Simulation summary

According to r2SCAN+rVV10, the reaction O-H* + HfCl4 → O-HfCl3* + HCl at a full inhibitor layer of methanesulfonic acid (bound by MeSO3H + OH* → CH3SO3* + H2O; 4.2 per nm²), less one molecule per cell, on amorphous HfO2 with 6.7 OH per nm² (1.19 nm² cell) (remark: one patch of a glass that a learned potential made; the reference layer relaxed to a lower form) has a reacting H-Cl distance at the transition state of 1.31 Å, a reacting Hf-O distance at the transition state of 2.03 Å, a reacting O-H distance at the transition state (shortest of 3) of 0.97 Å, a reacting O-H distance at the transition state (longest of 3) of 3.92 Å and a reacting Hf-Cl distance at the transition state of 2.81 Å. According to HSE06 on r2SCAN geometries, ZnO (space group P63mc) doped with 2.6×10²¹ cm⁻³ Hf (6.25% of the Zn sublattice) (without spin-orbit coupling, periodic arrangement of neutral dopant atoms, undoped bulk r2SCAN cell dimensions) (remark: not checked against measurements) has a number of free electrons per dopant of 2 and a computed band gap of the undoped host of 2.514 eV. According to r2SCAN, the Σ51 (551)[1-10] symmetric tilt grain boundary in fcc Ir has a radius of the largest interstitial hole, to the nearest nucleus of 2.08 Å. According to vdW-DF2, SiH(NMe2)3 adsorbed on bare Co(0001) (coverage 1.19 per nm², reacted: split into SiC6H18N3 (on Co) and H (on Co), 1 Si-H bond opened) (remark: the same calculation in r2SCAN+rVV10 missed its lab check; other products may be lower) has a reactive adsorption energy from the gas (negative if exothermic) of -0.70 eV.